LAK on r2SCAN geometries run on amorphous Ga-Zn oxide (Ga:Zn = 1:5), O atom (neighbours Ga at 1.86 Å (which has 3 O), Zn at 1.98 Å (4 O), Zn at 2.14 Å (4 O), Zn at 2.22 Å (4 O); 2.78 Å from the defect) at an O vacancy (charge +1; the missing O was bonded to 1 Ga and 2 Zn; nearest metals Ga at 1.7 Å, Zn at 1.9 Å, Zn at 2.3 Å, Zn at 3.3 Å and Zn at 3.6 Å) (remark: not checked against measurements; a learned potential made the glass; the structure isn't a minimum in HSE06; this form is never the stable one in HSE06) finished: ¹⁷O a_iso = -36.8 MHz, principal value of A(¹⁷O) with the smallest magnitude = -25.1 MHz, intermediate-magnitude principal component of the oxygen-17 hyperfine interaction = -25.3 MHz, principal ¹⁷O hyperfine coupling constant of largest magnitude = -60.1 MHz
DFT-LDA run on polar orthorhombic (Pca21) HfO₂ with In on 6.25% of the cation sites and compensating vacancies on 1.56% of the O sites, ε_biax = 0%, (111) film, one Hf₃₀In₂O₆₃ SQS, monodomain, axes: 1 long, 3 along P (P = 0 in fluorite) (remark: not checked against measurements) finished: e33 piezoelectric coefficient = -1.30 C/m2, e31 piezoelectric coefficient = -1.15 C/m2, e32 piezoelectric coefficient = -1.18 C/m2, e15 piezoelectric coefficient = -0.08 C/m2, e24 piezoelectric coefficient = 0.66 C/m2
HSE06 hybrid DFT run on 4H-carborundum, iron in an interstitial position (Feᵢ), 4H polytype, charge -1, spin 1/2, about C1 symmetry, nucleus: C with 4 Si at 1.79 to 1.98 Å and 1 Fe at 2.00 Å, 2.0 Å from the atom with the most spin finished: A(¹³C) principal value (smallest in magnitude) = -3.17 MHz, middle principal component of the carbon-13 HFC tensor (ordered by magnitude) = -7.79 MHz, ¹³C hyperfine tensor eigenvalue with the largest absolute value = -11.9 MHz, core-polarization contribution to the ¹³C isotropic hyperfine coupling constant = -2.65 MHz
HSE06//r2SCAN+rVV10 run on clean (110) surface of InP following HBr adsorption to a coverage of 2.0 molecules/nm², 1.47 nm² surface cell (remark: r2SCAN+rVV10 missed its lab check on level shifts) finished: valence-band maximum (VBM) of the upper half-slab on the absolute vacuum scale = -6.37 eV, local LUMO energy in the slab's upper half (vacuum level as zero) = -4.50 eV
B2GP-PLYP-D3(BJ)//ωB97X-D3(BJ) run on gas-phase electron-impact dissociative ionization e + FeCl₂(CO)₃ → FeCl₂(CO)₂⁺ + CO + 2e (remark: not checked against measurements; a ground state's spin is unsure) finished: 0 K thermochemical threshold energy = 9.20 eV
r2SCAN meta-GGA run on amorphous In-Ga-Zn-O (In:Ga:Zn = 2:1:1), O atom (bonded to 2 In and 2 Ga at 1.86 to 2.27 Å), undefected host, quenched structure no. 1 (remark: such values missed their lab check; a learned potential made the glass) finished: ¹⁷O NMR quadrupolar coupling parameter C_Q = 2.34 MHz, quadrupolar asymmetry parameter η_Q = 0.45
transition-state theory on r2SCAN+rVV10 run on amorphous SiBCN with 8% H (modelled as Si28B24N54C8H10), reaction Si-C + H2 → Si-H + H-C of one molecule with one Si-C bond, at one 1.82 Å bond picked for a low transition state, with the attacked Si bonded to 3 N and 1 C, and the leaving C to 1 B and 2 Si at angles of 106° and 133° to the bond (remark: not checked against measurements; the glass is a bond-switching model; other bonds change too; this glass's gap and easiest reactions may be those of defects; may be several orders of magnitude too high; the attacked bond doesn't fully break; no tunnelling or back reaction) finished: log10 of the first-order rate constant in s⁻¹ at 25 °C for a molecule adjacent to the bond = -14.3
RPBE on rescaled r2SCAN geometries run on Cu (Fm-3m), B-N pair (interstitial B and interstitial N), 108-site supercell, 4.35 Å apart, sharing no host neighbours, B beside 6 Cu, N beside 6 Cu (remark: not checked against measurements; the lone B has another site of nearly the same energy; may not be converged with the k-mesh) finished: pair binding energy (positive when binding is favorable) = 0.025 eV
ωB97X-D3(BJ) run on gaseous InFBr⁺, singlet, cation of: bromofluoroindium finished: Hirshfeld charge on In = 1.12 e, Hirshfeld charge on F = -0.23 e, Hirshfeld charge on Br = 0.10 e
r2SCAN+SOC + Boltzmann transport with a constant mean free path run on Lu₅Tl₃ intermetallic (P6₃/mcm, hexagonal), relaxed using the r2SCAN functional (remark: the same calculation in r2SCAN missed its lab check; the mean Hall coefficient's sign depends on the scattering that is assumed) finished: ordinary Hall coefficient for B ∥ a and ω_cτ ≪ 1 at 295 K (R_H < 0 for electrons) = -2.64 ×10⁻¹⁰ m³/C, low-field ordinary R_H (295 K, H ∥ c) = -7.73 ×10⁻¹⁰ m³/C, direction-averaged ordinary low-field Hall coefficient R_H at 295 K (negative for electrons) = -4.34 ×10⁻¹⁰ m³/C
rev-vdW-DF2 run on Si-terminated Mo₃Si(110) with one Si atom in the surface plane replaced by Ga finished: Δz of Ga from the topmost clean-surface atoms (positive outward) = 0.16 Å, off-center displacement of Ga = 0.17 Å, nearest Ga–Mo separation = 2.67 Å, net charge on gallium (Bader partitioning) = -0.22 e, Δr_max (host atoms) = 0.04 Å
r2SCAN meta-GGA run on an extra Rh atom in amorphous HfO2, charge -1, mean over cells' lowest sites (remark: a learned potential made the glass) finished: Bader partial charge of rhodium = -0.34 e, net spin moment = 0 μB
rev-vdW-DF2 run on CNH* → CN* + H* on Co/Si-terminated CoSi₂(110) (remark: not checked against measurements) finished: energy change of the surface reaction, each species adsorbed on its own = 0.12 eV
HSE06 on r2SCAN geometries run on a-InGaZnO₄ obtained at a quenching rate of 270 K ps⁻¹, O atom (neighbours Ga at 1.87 Å (which has 4 O), Zn at 1.94 Å (3 O), In at 2.11 Å (4 O); 2.48 Å from the defect) at an O vacancy holding one H (charge 0; as H on metal; the missing O was bonded to 2 In and 2 Zn; nearest metals Zn at 1.7 Å, Zn at 1.7 Å, In at 2.7 Å, Ga at 3.0 Å and In at 3.2 Å) (remark: not checked against measurements; a learned potential made the glass; the structure isn't a minimum in HSE06; it may ionize in a larger cell; this form is never the stable one in HSE06) finished: ¹⁷O a_iso = -52.4 MHz, principal value of A(¹⁷O) with the smallest magnitude = -38.8 MHz, intermediate-magnitude principal component of the oxygen-17 hyperfine interaction = -39.2 MHz, principal ¹⁷O hyperfine coupling constant of largest magnitude = -79.2 MHz
LAK ΔSCF on r2SCAN geometries run on orthorhombic Hf₀.₅Zr₀.₅O₂ thin film between (111)-oriented TiN electrodes, Ti atom (bonded to 4 N at 2.07 to 2.13 Å and 1 O at 2.19 Å; bonded to the added N; in the electrode's outer plane that the polarization points away from) at N on O's site (1.4 Å outside the electrode's outer plane that the polarization points away from) in a stack (remark: atoms' shifts narrowly missed their lab check; one small model of the interface; the stack's own moments are left out) finished: ΔE_B(Ti 2p) relative to the same atom in the defect-free system = 0.01 eV
PBEsol on r2SCAN+rVV10 geometries run on (101̄0) 180° domain wall decorated with an oxygen vacancy in wurtzite ZnO, IDB*-type inversion domain wall (zigzag), defect in the +2 charge state, areal defect density 1/201 Å⁻², flat-wall migration (remark: not checked against measurements; uncorrected for its images' field, which can attract the wall) finished: activation energy for the domain wall to step through the defect (easier direction) = 2.040 eV, migration barrier for the domain-wall step through the defect, harder direction = 2.488 eV, overall activation energy for the domain wall to cross the defect, easier direction = 3.104 eV, overall barrier to wall passage through the defect, higher-barrier direction = 3.106 eV
GGA-PBEsol run on perovskite RbTaO3, stress-free, space group Amm2 (remark: not checked against measurements; its symmetry isn't settled; one mode may be slightly unstable) finished: lowest zone-center optical phonon frequency of the 20-atom cell without LO-TO splitting = 12 cm⁻¹, highest zone-centre optical phonon frequency in the 20-atom cell without LO-TO splitting = 874 cm⁻¹
RPBE run on interstitial H at the coincidence interface of RuAl(110) with Ti(0001), one solute atom per 1.26 nm², matched at 10:18 surface cells, rotated by 5.3°, Ti strained by -2.2% and -4.2% (remark: the same calculation in r2SCAN missed its lab check; an idealized interface, with no sites tried inside the Ti; the conductor would break within itself first) finished: Rice-Wang embrittlement energy per solute atom, signed negative for embrittlers and positive for cohesion enhancers, solute ending up on the RuAl fracture surface = -0.28 eV
rev-vdW-DF2//r2SCAN+rVV10 run on diamond(111), with one H on each top C atom, reaction C-H* + HfCl4 → C-HfCl3* + HCl (ligand exchange on a hydrogen-ended surface), 0.88 nm² surface cell (remark: not checked against measurements) finished: adsorption energy before reaction, E(adsorbed) − E(separated) = -0.34 eV, net reaction energy including product desorption, from separated reactants to separated products = 2.43 eV, product-complex energy relative to the separated reactants (products adsorbed, not yet desorbed) = 2.21 eV, desorption energy of the volatile product = 0.22 eV
a collision-limit estimate on ωB97M(2)//PBE0-D3(BJ) run on gas-phase reaction [BCl2(NH2)]2 → 2 BCl2(NH2) (remark: not checked against measurements) finished: upper bound on log10(k∞/s⁻¹) at 200 °C = 12.7
BEEF-vdW + harmonic transition-state theory on rescaled rev-vdW-DF2 geometries and vibrations run on inward diffusion of Cl at the Si-terminated NiSi2(111) surface, 2.0 Cl atoms/nm², from its most stable site on the surface to that up to 2.58 Å deep (remark: not checked against measurements; a lower route may have been missed; rough, as the saddle is mainly a motion of other atoms; the saddle leads to a state with a displaced host atom) finished: log₁₀(k/s⁻¹) at 200 °C = -51.5, log₁₀(k/s⁻¹) at 300 °C = -40.5, log₁₀(k/s⁻¹) at 400 °C = -32.7
HSE06 hybrid DFT run on wurtzite ZnO:Al with 8.33% cation-site substitution and 4.17% of cation sites vacant for charge compensation, 0 GPa, Zn₄₂Al₄O₄₈ quasirandom supercell, single configuration, one polar domain (remark: the same calculation in r2SCAN+rVV10 missed its lab check) finished: d33 = 10.5 pm/V, d31 = -4.9 pm/V, d15 = -9.7 pm/V, clamped-film piezoelectric coefficient d33,f along c = 5.92 pm/V
PBEsol + transition-state theory with r2SCAN vibrations run on the Hf vacancy on Hf/Si-terminated C49 HfSi2(001), ideal cut (remark: the same calculation in r2SCAN missed its lab check on pure metals' adatoms; its lowest form is Si vacancy plus Si on Hf's site; a lower path may exist; this ideal face wouldn't be stable in equilibrium) finished: log10 of the surface-defect hopping diffusivity in cm²/s at 300 °C, parallel to [100] = -18.8, log10 of the mass-transfer surface diffusivity δ_s·D_s in cm^3/s along [100] at 100 °C, stoichiometric composition = -47.4, log10 of the mass-transfer surface diffusivity δ_s·D_s in cm^3/s along [100] at 300 °C, stoichiometric composition = -33.5, log10 of the mass-transfer surface diffusivity δ_s·D_s in cm^3/s along [100] at 400 °C, stoichiometric composition = -29.7
GGA-PBEsol run on trisilicon tetranitride (Si₃N₄) (P6₃/m, hexagonal), β-Si₃N₄ structure, equibiaxial tensile strain in the (112̄0) plane, out-of-plane lattice relaxed (remark: past the peak, where the crystal may have given way; past the first instability in r2SCAN) finished: true stress averaged over the two in-plane directions at ε_biax = 16.5% = 43.3 GPa